First-principles data

r²SCAN run on β-Si3N4 (space group P63/m), interstitial P diffusion, -1 charge state finished: [0 0 1] migration barrier = 0.71 eV, upper limit of the migration energy for three-dimensional diffusion = 3.29 eV
DD-RSH-CAM run on tetragonal Sr6Al7O16F (space group I-42d), N substituting for O, 16e site (0.04, 0.2, 0.73) finished: (+/0) defect level above the top of the valence band = 3.10 eV, (+/0) defect level below the bottom of the conduction band = 4.61 eV, (0/-) defect level above the top of the valence band = 4.79 eV, (0/-) defect level below the bottom of the conduction band = 2.91 eV
r2SCAN with HSE06 band edges run on monoclinic Hf3O3N2 (space group Cm), N self-interstitial (remark: further charges may be stable) finished: unpaired-spin count for q = +5 = 0.00, unpaired-spin count for q = +3 = 0.00, unpaired-spin count for q = +1 = 0.00, unpaired-spin count for q = 0 = 1, unpaired-spin count for q = -3 = 0.00
r2SCAN with HSE06 band edges run on brannerite-type MgV2O6, Dy substituting for Mg, under the most favorable growth conditions for the defect (remark: further charges may be stable) finished: midgap formation energy = 0.16 eV
r²SCAN run on rhombohedral FeTi2(PO4)3 (space group R-3c) finished: magnetization = 0.16 T
r2SCAN+rVV10 with HSE06 band edges run on zinc-blende InAs (space group F-43m), Mn on In's site finished: (0/-) defect level above the top of the valence band = 0.16 eV, (0/-) defect level below the bottom of the conduction band = 0.27 eV; vs experiment: InAs (F-43m): defect level above the valence band = 23 meV (for Mn, acceptor, InMnAs alloy film, acceptor concentration up to 1.0e18 cm-3), defect level above the valence band = 17 meV (for Mn, acceptor, InMnAs alloy film, lowered by acceptor concentration of 1.5e18 cm-3)
r2SCAN+rVV10 run on orthorhombic SrCaMgSbP (space group Cmc21), (130) surface plane, terminated by Ca over Mg finished: surface formation energy = 0.77 J/m^2
HSE run on bixbyite In2O3 (space group Ia-3), Zn on In's site (remark: the host may rearrange around Zn_In(+1); shallow levels aren't counted) finished: most positive stable net charge = 1 e
r2SCAN+U run on triclinic AgFeV2O7 (silver iron vanadium oxide) (space group P-1), (001) surface plane, terminated by O over Ag, from the bulk band edges finished: ionization potential (IP) = 6.97 eV
r2SCAN+rVV10 with HSE06 band edges run on CuMgInTe3 (space group Cm), Mg vacancy, in the growth that favours it most (remark: further charges may be stable) finished: midgap formation energy = 0.59 eV
HSE run on rutile GeO2 (space group P42/mnm), O-site vacancy next to a Ge-site vacancy (remark: v_Ge–v_O can rearrange into a lower defect; v_Ge(-4) may not be converged; v_Ge can rearrange into a lower defect) finished: binding energy for Fermi level at the conduction band minimum (positive means attraction) = 2.31 eV
r2SCAN+rVV10 with HSE06 band edges run on monoclinic Sb2Te3 (space group C2/m), Zr substituting for Sb, Wyckoff position 4i (0.24, 0, 0.68), at the chemical potential limit that most favours the defect (remark: further charges may be stable) finished: formation energy at the VBM for charge state +1 = 0.29 eV, formation energy at the VBM for charge state -1 = 1.27 eV, formation energy at the VBM for charge state -2 = 2.00 eV, formation energy at the VBM for charge state -3 = 2.74 eV
r2SCAN+rVV10 run on tetragonal HgCdSe2 (mercury cadmium selenide) (space group I-42d), (102) surface plane, terminated by HgCdSe2 over HgCdSe2, from the bulk band edges finished: ionization potential (IP) = 5.73 eV
r²SCAN run on cubic Mg2Ge, (110) surface plane, terminated by half a plane of Mg2Ge over Mg2Ge finished: surface formation energy = 0.84 J/m^2
r²SCAN run on monoclinic Nb15MoO40F (space group C2), (10-1) surface plane, terminated by O over Nb (out of NbO), O, O (out of NbO), Nb (out of NbO), O, O (out of NbO), O, Nb (out of NbO), O, O (out of NbO), O and Nb, from the bulk band edges finished: CBM depth below vacuum = 4.29 eV
HSE run on tetragonal Ba3Y2O6 (barium yttrium oxide) (space group I4/mmm), (103) surface plane, terminated by Ba over 2 O, from the bulk band edges finished: ionization potential (IP) = 3.77 eV